tin substituting for gallium together with added hydrogen near the amorphous HfO2/amorphous InGa3Zn2O8 interface (1.4 angstroms inside the InGa3Zn2O8 (amorphous) from interface 1) was studied in TASK (remark: one site in one model; one charge is only metastable; the passivant doesn't stay bonded at the defect; includes a wider rearrangement of the stack; the same calculation in HSE06 missed its lab check), where its thermodynamic transition level ε(+2/+1) relative to the valence band maximum of amorphous InGa3Zn2O8 equals 4.55 eV.

an O vacancy with added NH near the a-Al2O3/a-InGa3Zn2O8 interface (0.3 angstroms inside the InGa3Zn2O8 (amorphous) from interface 1) was studied in TASK (remark: one site in one model; the glass itself may hold the carrier; the passivant doesn't stay bonded at the defect; the same calculation in HSE06 missed its lab check), where its thermodynamic transition level ε(+1/0) relative to the valence band maximum of amorphous InGa3Zn2O8 equals 0.03 eV.